Calculated properties

r²SCAN run on InP:Pb (F-43m, [Pb] = 1.2×10²¹ cm⁻³, 6.25% of the In sublattice), ordered array of neutral impurities with -43m local symmetry, at the pure host's r2SCAN+rVV10 lattice parameters (remark: not checked against measurements) finished: ⟨d_NN⟩ around Pb = 2.696 angstrom, Pb displacement from the substitutional site = 0.00 angstrom, magnetic moment per impurity atom = 0.92 Bohr magnetons, average bond length of the replaced host atom before doping = 2.549 angstrom